Computed values

| Compound | Theory | Initial-state Ta-N bond length for the ligand that is lost [Å] | Wiberg-Mayer bond order to the leaving group (total) | Inverse compliance constant of the breaking bond [N/m] | Σq_Bader over the atoms of the leaving ligand, reactant state [e] | Bond snapping energy (electronic, unrelaxed fragments) [kJ/mol] |
|---|---|---|---|---|---|---|
| gas-phase reaction Ta(NtBu)(NMe2)3 → Ta(NtBu)(NMe2)2 + NMe2 | PBE0-D3(BJ) | 1.995 | 0.92 | 334 | -0.55 | 401 |
| gas-phase reaction TaF5(NMe3) → TaF5 + NMe3 | PBE0-D3(BJ) | 2.376 | 0.34 | 106 | 0.15 | 191 |
| the gas-phase reaction Ta(NMe2)3 → Ta(NMe2)2 + NMe2 | PBE0-D3(BJ) | 1.946 | 1.11 | 381 | -0.53 | 389 |
| gas-phase reaction TaF4(NCO) → TaF4 + NCO | PBE0-D3(BJ) | 1.934 | 0.95 | 404 | -0.56 | 509 |